Calculated properties

the reactant complex of the gas-phase insertion MoOF4 + SiCl2 → MoO(SiCl2F)F3 (singlet) was studied in PW6B95-D3(BJ)//ωB97X-D3(BJ) (remark: not checked against measurements), where its ΔH_298 with respect to the isolated reactants equals -37.7 kJ mol⁻¹.
the pre-reactive complex in the gas-phase insertion reaction of AlCl₃ with SiF₂ to give Al(SiClF₂)Cl₂ (multiplicity = 1) was studied in PBE0-D3(BJ)//ωB97X-D3(BJ) (remark: not checked against measurements), where its ΔH_298 with respect to the isolated reactants equals -87.8 kJ mol⁻¹.
the reactant complex of the gas-phase oxygen transfer MoCl4 + N2O → MoOCl4 + N2 (triplet) was studied in r²SCAN-D4//ωB97X-D3(BJ) (remark: not checked against measurements), where its ΔH_298 with respect to the isolated reactants equals -12.9 kJ mol⁻¹.
the product-side complex on the gas-phase ligand-exchange pathway from CrO$_2$Cl$_2$ + AlH$_3$ to CrH(O)$_2$Cl + AlH$_2$Cl (singlet) was studied in PBE0-D3(BJ)//ωB97X-D3(BJ) (remark: not checked against measurements), where its ΔH_298 with respect to the isolated reactants equals -216.0 kJ mol⁻¹.
the reactant-complex minimum on the gas-phase potential energy surface for HfI$_4$ + Si(OH)(NH$_2$)$_3$ → Hf(OSi(NH$_2$)$_3$)I3 + HI (singlet; second reactant: a molecular model of a silanol on nitride; surface modeled: silicon nitride) was studied in PBE0-D3(BJ)//ωB97X-D3(BJ) (remark: not checked against measurements), where its ΔH_298 with respect to the isolated reactants equals -133.4 kJ mol⁻¹.
the reactant complex for gas-phase oxidative addition of NH$_3$ to Co(CO)$_2$(NO) to give CoH(NH$_2$)(CO)$_2$(NO) (singlet) was studied in r²SCAN-D4//ωB97X-D3(BJ) (remark: not checked against measurements; spin-contaminated), where its ΔH_298 with respect to the isolated reactants equals -107.5 kJ mol⁻¹.
the product complex of the gas-phase reaction Al(CH3CH(CH3)O)(CH3)2 + Si(OH)2(OSiH3)2 → Al(OSi(OH)(OSiH3)2)(CH3)2 + CH3CH(CH3)OH (singlet; second reactant: a molecular model of a geminal silanol; surface modeled: silica) was studied in r²SCAN-D4//ωB97X-D3(BJ) (remark: not checked against measurements), where its ΔH_298 with respect to the isolated reactants equals -155.3 kJ mol⁻¹.
the product complex of the gas-phase protolysis Rh(acac)(cod) + HCl → Rh(cod)Cl + Hacac (singlet; Hacac: acetylacetone (enol), acac: acetylacetonate, cod: 1,5-cyclooctadiene) was studied in ωB97M-V//ωB97X-D3(BJ) (remark: not checked against measurements), where its ΔH_298 with respect to the isolated reactants equals -45.5 kJ mol⁻¹.
an intermediate of the gas-phase ligand exchange Ru(EtCp)2 + AlH3 → RuH(EtCp) + AlH2(EtCp) (singlet, with both the old and the new bonds) was studied in r²SCAN-D4//ωB97X-D3(BJ) (remark: not checked against measurements), where its ΔH_298 with respect to the isolated reactants equals -44.0 kJ mol⁻¹.
the reactant complex of the gas-phase reaction HfCpCl3 + SiH3OSiOSiH3 → Hf(SiCl(OSiH3)2)CpCl2 (singlet; second reactant: a molecular model of a twofold Si, which is a silylene; surface modeled: silica) was studied in r²SCAN-D4//ωB97X-D3(BJ) (remark: not checked against measurements), where its ΔH_298 with respect to the isolated reactants equals -48.0 kJ mol⁻¹.
the reactant complex of the gas-phase reaction Hf(CH3O)(MeCp)2(CH3) + C6H5OH → Hf(OC6H5)(CH3O)(MeCp)(CH3) + MeCpH (singlet; second reactant: a molecular model of a phenolic hydroxyl; surface modeled: an oxidised carbon mask, or a resist; MeCpH: 1-methylcyclopentadiene) was studied in PBE0-D3(BJ)//ωB97X-D3(BJ) (remark: not checked against measurements), where its ΔH_298 with respect to the isolated reactants equals -41.9 kJ mol⁻¹.
Within PW6B95-D3(BJ)//ωB97X-D3(BJ), the reactant complex of the gas-phase oxidative addition IrCp + SiH2Cl2 → IrH(SiHCl2)Cp (triplet) (remark: not checked against measurements; strong spin-orbit coupling is left out) is found to have a ΔH_298 with respect to the isolated reactants of -115.4 kJ mol⁻¹.